DFT results

hybrid DFT (HSE06) run on Nb₂AlC in R3̄m, ε_biax = -1.5% in the (0001) plane finished: calculated VBM–CBM gap = 0.0 eV [observed: unstrained Nb2AlC (MAX phase): band gap = 0 eV (metallic, no gap)]
DFT-PBEsol run on Zr2ZnGe in P4/mmm finished: out-of-plane (c-axis) ρλ product = 22.46 10⁻¹⁶ Ω m²
DFT (r2SCAN) run on Na₂AcScSe₄ in P2/m finished: static dielectric constant ε0 = 20
AM05 run on In₃BN₃P in P3m1, ε_biax = -2% in the (112̄0) plane finished: volume = 14 Å³ per atom
SevenNet-l3i5 (machine-learned potential) run on K2RbLaI6 in R3 finished: volume = 54 Å³ per atom
LAK run on Zr2N2O in I4/mmm (remark: doubtful) finished: reciprocal of the direction-averaged inverse hole effective mass = 0.772 m₀
DFT (LDA) run on AgCu5 in P4/mmm, at 20 GPa finished: electronic density of states near the Fermi level (within about 0.2 eV) = 0.279 states/eV per atom
DFT-PBEsol run on MnPbAl2 in I4/mmm finished: volume = 18 Å³ per atom
DFT (LDA) run on ZrTiPd in Cmcm (remark: doubtful: it includes the strain energy of another functional's geometry) finished: enthalpy of mixing ΔH_mix from the I4/mmm end members Zr₂Pd and Ti₂Pd = 38.92 meV per atom
hybrid DFT (HSE06) run on NbAlCo₄ in F4̄3m (remark: doubtful) finished: polycrystalline longitudinal sound velocity = 5.179 km/s, polycrystalline transverse sound velocity = 2.804 km/s, θD from elastic constants = 392.6 K
PET-MAD-S 1.6 (machine-learned potential) run on Rb₂ZrI₆ in Fm3̄m finished: VRH shear modulus G = 3.23 GPa, VRH Young's modulus = 8.80 GPa, elastic tensor component C11 = 11.94 GPa, elastic tensor component C12 = 10.12 GPa, elastic tensor component C44 = 6.98 GPa, Poisson's ratio (Voigt–Reuss–Hill average) = 0.363
hybrid DFT (HSE06) run on Sc₄HfTiIn₆ in I4/mmm, ε_biax = +1.5% in the (001) plane (remark: doubtful) finished: volume = 22 Å³ per atom
hybrid DFT (HSE06) run on LiPd₂Sn in Fm3̄m finished: softest optical mode frequency at q = 0 (negative if unstable) = 114.4 cm⁻¹
DFT-PBEsol run on Ca₂Zn₂S₃Se in Pm finished: formation energy from the elements = -1.3 eV per atom
Stillinger-Weber (force field) run on ordered Cd₀.₅Zn₀.₅S in P3m1 finished: volume = 22 Å³ per atom
DFT-PBEsol run on Sc4TiC4 in I4/m finished: volume = 13 Å³ per atom